Simulation summary

## (001) orthorhombic Cu2MnSn surface (#63), 6.5 Å slab
PBEsol results
surface formation energy: 1.20 J/m^2

## (110) zinc-blende mercury(II) selenide surface (#216), 10.9 Å slab
SevenNet-0 (machine-learned potential) results
surface formation energy: 0.11 J/m^2

## (11-20) trigonal TiCrSe2 surface (#164), 3.6 Å slab
PBEsol results
surface formation energy: 0.51 J/m^2

## (100) R-diniobium pentoxide surface (#12), 12.9 Å slab
PBEsol results
surface formation energy: 0.77 J/m^2

## gamma-TiCu (P4/nmm), (001) surface, 5.9 Å film
PET-OMat-S (machine-learned potential) results
surface formation energy: 2.42 J/m^2

## (010) orthorhombic magnesium silicon nitride surface (#33), 9.7 Å slab
LAK results
remark: doubtful: it includes the strain energy of another functional's geometry
surface formation energy: 2.09 J/m^2

## (001) B27 titanium monosilicide surface, 5.0 Å slab
LDA results
remark: doubtful: it includes the strain energy of another functional's geometry
surface formation energy: 2.87 J/m^2

## (001) B20 iron monosilicide surface, 6.6 Å slab
PBEsol results
remark: doubtful
surface formation energy: 2.72 J/m^2

## orthorhombic TiO2 (titanium(IV) oxide) (#62), (010) slab, 9.4 Å slab
LAK results
remark: doubtful: it includes the strain energy of another functional's geometry
surface formation energy: 0.70 J/m^2
measured: TiO2 (rutile, P42/mnm): mean surface energy = 2.2 J/m² (anhydrous surface)

## TeSe (C2), (100) surface, 16.7 Å film
PET-OMAD-S (machine-learned potential) results
surface formation energy: 0.50 J/m^2

## (110) cubic NiAg surface (#221), 17.0 Å slab
PBEsol results
surface formation energy: 1.46 J/m^2

## (001) B33 ZrNi surface (#63), 12.2 Å slab
MACE-MPA-0 (machine-learned potential) results
surface formation energy: 1.75 J/m^2

## (110) tetragonal RhCo4 surface (#87), 7.9 Å slab
PBEsol results
surface formation energy: 2.90 J/m^2

## (001) rock-salt rubidium fluoride surface, 17.2 Å slab
PBE results
surface formation energy: 0.15 J/m^2

## Pb2SSe (R-3m), (11-20) surface, 8.5 Å film
revPBE results
remark: doubtful: it includes the strain energy of another functional's geometry
surface formation energy: 0.17 J/m^2

## (10-10) hexagonal AgTiGe surface (#189), 5.8 Å slab
PET-OMat-S (machine-learned potential) results
surface formation energy: 1.30 J/m^2

## (11-20) rhombohedral CuInSSe surface (#160), 6.0 Å slab
PET-OMAD-S (machine-learned potential) results
surface formation energy: 0.37 J/m^2

## (100) orthorhombic ordered Ta0.5Nb0.5N surface (#44), 7.3 Å slab
r2SCAN results
remark: doubtful: it includes the strain energy of another functional's geometry
surface formation energy: 3.34 J/m^2

## (010) monoclinic Ti3CrN4 surface (#12), 5.9 Å slab
r2SCAN results
remark: doubtful: it includes the strain energy of another functional's geometry
surface formation energy: 2.76 J/m^2

## (11-20) rhombohedral ordered In0.4Ga0.4Al0.2Sb surface (#160), 9.0 Å slab
PBE results
surface formation energy: 0.37 J/m^2

## (11-20) trigonal CaMgTe2 surface (#156), 7.1 Å slab
LAK results
remark: doubtful: it includes the strain energy of another functional's geometry
surface formation energy: 0.35 J/m^2

## zinc-blende GaN (F-43m), (110) surface, 9.5 Å film
PBEsol results
surface formation energy: 1.95 J/m^2

## (100) monoclinic YSc4N5 surface (#12), 14.1 Å slab
PBE results
surface formation energy: 2.78 J/m^2

## (110) fcc nickel monohydride surface, 5.3 Å slab
PBE results
surface formation energy: 1.50 J/m^2